{"formula": "NaIrPb2O6", "sg": "R3", "case": "neutral Pb-on-Na antisite, 40-atom cell, from the pure elements", "xc": "PBEsol", "formation energy [eV]": 1.2}
{"formula": "Ga₃Al₂P₂As₃", "sg": "Cm, No. 8", "case": "point defect Al_{As}× (next to 3 Al and 1 Ga), 30-atom cell, from the pure elements", "xc": "r2SCAN", "formation energy [eV]": 3.9}
{"formula": "zirconium titanium sulfide Zr₂TiS₆", "sg": "P-3m1, No. 164", "case": "point defect V_{Zr}×, 36-atom cell, from the pure elements", "xc": "r2SCAN", "remark": "doubtful: it includes the strain energy of another functional's geometry", "formation energy [eV]": 10.0}
{"formula": "lanthanum zinc silicide LaZnSi", "sg": "P6₃/mmc, No. 194", "case": "point defect Cᵢ×, 36-atom cell, from the pure elements", "xc": "PET-OMAD-S (machine-learned potential)", "formation energy [eV]": 1.2}
{"formula": "ScHf3N4", "sg": "Pm-3m", "case": "neutral N vacancy (next to 6 Hf), 32-atom cell, from the pure elements", "xc": "HSE06", "remark": "doubtful: it includes the strain energy of another functional's geometry", "formation energy [eV]": 3.6}
{"formula": "GaAl5Sb6", "sg": "Pmm2", "case": "neutral Sb vacancy (site 4 of 4), 48-atom cell, from the pure elements", "xc": "PBEsol", "remark": "doubtful", "formation energy [eV]": 3.1}
{"formula": "magnesium oxide (MgO)", "sg": "Ibam, No. 72", "case": "point defect Hᵢ×, 48-atom cell, Mg-rich", "xc": "vdW-DF3-opt2", "remark": "doubtful: it includes the strain energy of another functional's geometry", "formation energy [eV]": 2.2}
{"formula": "CaMg₆Y₂ intermetallic", "sg": "P-31m, No. 162", "case": "point defect Mgᵢ×, 54-atom cell, from the pure elements", "xc": "r2SCAN", "formation energy [eV]": 0.4}
{"formula": "Ta₄W₃Mo₄ intermetallic", "sg": "C2/m, No. 12", "case": "point defect V_{W}× (next to 4 Mo, 2 Ta and 2 W), 44-atom cell, from the pure elements", "xc": "PBEsol", "formation energy [eV]": 4.2}
{"formula": "ScIr₂In intermetallic", "sg": "Fm-3m, No. 225", "case": "point defect Sc_{In}×, 32-atom cell, from the pure elements", "xc": "MACE-MPA-0 (machine-learned potential)", "formation energy [eV]": -1.8}
{"formula": "lanthanum aluminum silicide LaAl₂Si₂", "sg": "P-3m1, No. 164", "case": "point defect Nᵢ×, 45-atom cell, from the pure elements", "xc": "PET-OMat-S (machine-learned potential)", "formation energy [eV]": -0.7}
{"formula": "In₇P₂As₄Sb", "sg": "P1, No. 1", "case": "point defect As_{P}× (site 2 of 2), 42-atom cell, from the pure elements", "xc": "N12", "remark": "doubtful: it includes the strain energy of another functional's geometry", "formation energy [eV]": -0.1}
{"formula": "Au8Ga2Sb", "sg": "P-1", "case": "neutral Ga-on-Au antisite (8-fold site), 33-atom cell, from the pure elements", "xc": "HSE06", "remark": "doubtful: it includes the strain energy of another functional's geometry", "formation energy [eV]": 0.4}
{"formula": "niobium zinc silicide Nb₄ZnSi", "sg": "P4/mcc, No. 124", "case": "point defect V_{Nb}×, 24-atom cell, from the pure elements", "xc": "PBEsol", "formation energy [eV]": 3.4}
{"formula": "indium gallium aluminum nitride InGa₂Al₅N₈", "sg": "Pmm2, No. 25", "case": "point defect V_{N}× (site 2 of 6), 32-atom cell, from the pure elements", "xc": "PBEsol", "formation energy [eV]": 4.1}
{"formula": "Ba5Bi2O2", "sg": "P4/mmm", "case": "neutral Bi vacancy (8-fold site), 36-atom cell, from the pure elements", "xc": "r2SCAN", "formation energy [eV]": 3.6}